Calculated properties

With r2SCAN, we obtain for Cu6In (R-3) a shear modulus of 28.1 GPa, a Young's modulus of 78.8 GPa, a Poisson ratio of 0.40, a density of 9.08 g/cm³, a hydrostatic bulk modulus of 135 GPa and a universal anisotropy index of 32.

With r2SCAN, we obtain for Cu3Ti2 (P4/nmm, tetragonal) a shear modulus of 65.8 GPa, a Young's modulus of 172 GPa, a Poisson ratio of 0.31, a density of 7.02 g/cm³, a hydrostatic bulk modulus of 151 GPa and a universal anisotropy index of 1.9.